Simulation summary

c-indium oxide, C-on-O substitution (CO), charge +2, atom: In with 4 O at 2.05 to 2.21 Å and 1 C at 2.21 Å, 2.2 Å from the defect by PBEsol ΔSCF on r2SCAN geometries (remark: such values missed their lab check, which had only other elements) -> ΔE_B(In 3d) relative to the same site in the perfect lattice 0.90 eV, In 3d core-level binding energy shift relative to the average over In sites in the perfect crystal 0.87 eV
clean Mo(110) surface, reaction Mo(NtBu)2(NMe2)2 → Mo(NtBu)2(NMe2)* + NMe2* (Mo(NtBu)2(NMe2)2 = bis(tert-butylimido)bis(dimethylamido)molybdenum) at a full inhibitor layer of acetylacetone (enol) (bound by Hacac → C5H7O2* + ½ H2; 3.3 per nm²), 1.54 nm² supercell by r2SCAN+rVV10 (remark: not checked against measurements; from a constrained structure, not a true saddle) -> TS energy relative to separated reactants 4.65 eV, transition-state energy relative to the adsorbed state 5.44 eV, ΔE_TS = E_TS(with inhibitor) − E_TS(without inhibitor), best site on each surface 9.31 eV
elementary step SiCH3* + * → CH3* + Si* on Ir(111) by harmonic transition-state theory on optB88-vdW//rev-vdW-DF2 (remark: the same calculation in rev-vdW-DF2 missed its lab check on barriers) -> log10 of the forward rate constant in s⁻¹ at 200 °C -3.0, log10 of the forward rate constant in s⁻¹ at 300 °C -0.2, log10 of the forward rate constant in s⁻¹ at 400 °C 1.7, base-10 logarithm of the per-site reverse rate constant in s⁻¹ at 300 °C and unit coverages 5.8
alpha-quartz SiO2 (P3221), B on Si's site next to S on O's site, charge 0, C1 symmetry, local vibrational mode: the 3rd highest of 4, in a phonon gap by PBEsol at r2SCAN's lattice (remark: its lab check passed, but had no case like this) -> wave number within the harmonic approximation 910 cm⁻¹
hydroxylated monoclinic HfO2(-111) surface (2.3 terminal OH/nm², 2.3 bridging OH/nm²), adsorbed product of the step O-H* + SiMe3(NMe2) → O-SiMe3* + HNMe2, adsorbate coverage of 0.76 per nm² by r2SCAN on r2SCAN+rVV10 geometries (remark: the product may have lower forms) -> vacuum level (VL) shift due to the adsorbate, referenced to the adsorbate-free surface -0.42 eV
gaseous SrI, name: strontium monoiodide by ωB97X-D3(BJ) (remark: the neutral has a lower form) -> Hirshfeld charge on Sr 0.42 e, Hirshfeld charge on I -0.42 e, net Hirshfeld spin population at the Sr site 0.96, net Hirshfeld spin population at the I site 0.04
unsupported 8-cation-layer slab model of the (0001) surface of α-Al2O3 (corundum, R-3c), reference cell for hkl: 4.8 × 4.8 × 13.0 Å, adsorbate loading per face: 3 H2O per 20 Å² by one-shot HSE06 on r2SCAN+rVV10 orbitals and geometries (remark: the same calculation in r2SCAN+rVV10 missed its lab check) -> surface energy per unit area (mean of both faces, relative to the crystal and free H2O at 0 K) -0.18 J/m2, [E(slab + n H2O) − E(bare slab) − n E(H2O)]/n -0.784 eV
Si2N2O (Cmc21), Al on Si's site next to a vacancy of O, charge +1, atom: Al with 3 N at 1.75 to 1.76 Å, part of the defect by r2SCAN ΔSCF (remark: such values missed their lab check, which had only other elements) -> Al 2p core-level binding energy shift relative to substitutional Al on the Si site in charge state -1 2.11 eV, initial-state contribution to the Al 2p core-level shift relative to substitutional Al on the Si site in charge state -1 2.21 eV, final-state relaxation contribution to the Al 2p BE shift (reference: Al on the Si sublattice at charge -1) -0.10 eV
amorphous InGaZnO4, O atom (of a hydroxyl; neighbours In at 2.15 Å (which has 6 O), Zn at 2.25 Å (5 O), In at 2.31 Å (6 O); H at 0.975 Å; 0.97 Å from the defect) at interstitial H (charge -1; as a hydroxyl; nearest metals Ga at 2.7 Å, In at 2.8 Å, In at 2.8 Å, Zn at 2.9 Å and In at 2.9 Å) by HSE06 ΔSCF on r2SCAN geometries (remark: a learned potential made the glass; it may ionize in a larger cell; metals trap two of the electrons, and in HSE06 such forms are almost never as stable as charge +1; without the cell's charged background, about 0.2 eV higher per unit of positive charge) -> core-electron binding energy shift ΔCEBE of O 1s from the O mean in the defect-free film 0.75 eV
perovskite SrTiO3 with 1 Hf for Ti in 4 formula units, (110) film at 0% biaxial strain, space group P1, pseudocubic axes a ≤ b by DFT-LDA (remark: not checked against measurements; for one orientation of the dopants; omits the quantum motion that keeps real SrTiO3 non-polar; includes local shifts around the defects) -> polar displacement parallel to a averaged over titanium sites 0.032 Å, average polar displacement of Ti along b 0.037 Å, mean Ti polar displacement along the c axis 0.056 Å
wurtzite GaN doped with 16.7% B on the cation sites, (0001) thin film under +3% biaxial strain, one quasirandom Ga40B8N48 supercell by HSE06 on r2SCAN+rVV10 geometries (remark: this method missed its lab check) -> calculated energy band gap (counting any defect levels) 2.95 eV
HfZrO4 (Pc), C on O's site, polar orthorhombic phase, Hf and Zr in alternate (001) planes, charge +3, spin 1/2, on the O site with 2 Hf and 2 Zr at a mean 2.19 Å, about C1 symmetry, nucleus: C with 2 O at 1.38 to 1.39 Å, 1 Hf at 2.26 Å and 2 Zr at 2.32 to 2.74 Å, part of the defect and with the most spin by HSE06 hybrid DFT -> principal ¹³C hyperfine coupling constant of smallest magnitude 6.45 MHz, A(¹³C) principal value (second largest in magnitude) 10.4 MHz, largest-magnitude principal value of the ¹³C hyperfine tensor 198 MHz, core contribution to A_iso(¹³C) -70.5 MHz
molybdenum disilicide (I4/mmm, #139), Li diffusion via vacancies, replacing silicon, with a silicon-site vacancy as its partner by r2SCAN meta-GGA -> QTAIM (Bader) net atomic charge of Li at the saddle point 0.82 e, Li magnetic moment at the saddle point 0.0 μ_B, relaxation volume at the saddle point 0.9 Å3, shortest Li-Si interatomic distance at the saddle point 2.38 Å, shortest Li-Mo interatomic distance at the saddle point 2.62 Å
the gas-phase dissociation IrCp(NMe3)⁺ (rearranged) → IrCp + NMe3⁺ by ωB97M-V//ωB97X-D3(BJ) (remark: not checked against measurements) -> D(0 K) 4.22 eV
clean Cu(111) surface, one impact of a neutral 25 eV Ar atom, incidence: normal, aim offset: 0.1 Å from center of widest top-layer gap, impact parameters: 1.36 Å (Cu, top) and 1.47 Å (Cu, top), slab: 0 K, depth origin: highest host atom (negative = above) by r2SCAN molecular dynamics (remark: one trajectory, not a mean) -> depth z of the projectile 36.6 fs into the simulation -0.42 Å, depth z of the projectile 78.4 fs into the simulation -0.31 Å, depth z of the projectile 106.8 fs into the simulation -0.92 Å, depth z of the projectile 129.2 fs into the simulation -1.57 Å, depth z of the projectile 149.5 fs into the simulation -2.22 Å, depth z of the projectile 169.3 fs into the simulation -2.87 Å
IrAl (Pm-3m, #221), Ni-on-Ir substitution (NiIr) by GGA-PBEsol (remark: not checked against measurements; it's magnetic in only some functionals) -> formation energy relative to the most stable Ni site in the extreme Ir-rich limit, where a native defect has zero formation energy 0.11 eV, formation energy relative to the most stable Ni site in the extreme Al-rich limit, where a native defect has zero formation energy 0.00 eV, ΔE_f relative to the most stable Ni site (midpoint chemical potentials) 0.00 eV
4H-silicon carbide, Ti–vacancy complex (TiSi–VC), hk configuration, C(h) and Si(k) sites, total magnetic moment 0 μ_B for q = +2 and 1 μ_B for q = +1 by r2SCAN meta-GGA (remark: such values missed their lab check) -> luminescence band width at 0 K for capture of an electron by the defect with charge +2 0.35 eV
B-niobium pentoxide (C2/c, #15), B interstitial (B_i) by HSE06 hybrid DFT -> nearest-neighbour B–O distance, charge state +3 1.38 Å, nearest-neighbour B–O distance, charge state +2 1.37 Å, nearest-neighbour B–O distance, charge state +1 1.37 Å
Ge(100)-(2×1), with one H on each dimer atom, band of the skeletal bend at N bonded to two C and Ge (mixed with the Ge-N stretch of N bonded to two C and Ge; skeletal bend at Ge bonded to three Ge and N; one mode per cell) at the reacting site after the step Ge-H* + SiMe3(NMe2) → Ge-NMe2* + SiHMe3, 1.3 nm² cell by r2SCAN+rVV10 (remark: the product may have lower forms) -> wave number (harmonic) 358 cm⁻¹, harmonic frequency with H replaced by D 312 cm⁻¹
pristine TiN(100), reaction [C6H5S]* + Ru(tmm)(CO)3 → [C6H5S]Ru(tmm)(CO)2* + CO (Ru(tmm)(CO)3 = tricarbonyl(trimethylenemethane)ruthenium) at a full inhibitor layer of benzenethiol (bound by PhSH → C6H5S* + ½ H2; 2.8 per nm²), less one molecule per cell,, 10 Pa gas pressure, 1.78 nm² cell by transition-state theory on rev-vdW-DF2//r2SCAN+rVV10 (remark: not checked against measurements; an unconfirmed saddle; its electronic state is in doubt; with estimated vibrations) -> log10 of the rate constant from the adsorbed state in s⁻¹ at 250 °C -3.0
cerium-doped HfO2 in the polar Pca2_1 phase, Ce on 6.25% of cation sites, (111) thin film, in-plane biaxial strain -3%, one Hf30Ce2O64 quasirandom supercell, homogeneous ferroelectric switching along the Pbcm path in which O²⁻ penetrates the cation planes by r2SCAN+rVV10 -> V‡ per cation site 31.93 Å3, calculated energy band gap (at the transition state) 2.37 eV
surface reaction CCHCHCHCHC(ads) + O(ads) → CCHCHCCHC(ads) + OH(ads) on Ru(10-11) by r2SCAN+rVV10//rev-vdW-DF2 (remark: the same calculation in rev-vdW-DF2 missed its lab check) -> activation energy relative to the separately adsorbed reactants 1.46 eV
AlCl3 adsorbed on the clean W(110) surface, adsorbed as the whole molecule, 0.88 per square nanometre by RPA@PBEsol//r2SCAN+rVV10 (remark: not checked against measurements; the RPA's k-mesh may be too coarse; counts from the monomer, though the vapour can be largely dimers; at best metastable, as a reacted form is lower in r2SCAN+rVV10) -> electronic adsorption energy ΔE_ads, exothermic negative -2.19 eV
niobium (Im-3m, #229), freestanding (111) thin film (t = 2.97 nm), 31-layer slab at 300 K, current in the [1-21] direction by PBEsol on rescaled r2SCAN geometries (remark: not checked against measurements; a slightly lower magnetic state may exist) -> width-normalized ballistic conductance 28.3 G₀/nm, area-normalized ballistic conductance 0.746 ×10¹⁵ S/m², ballistic conductance per unit area normalised by its bulk value 0.388, conductivity ratio σ/σ_bulk assuming equal, constant relaxation times 0.184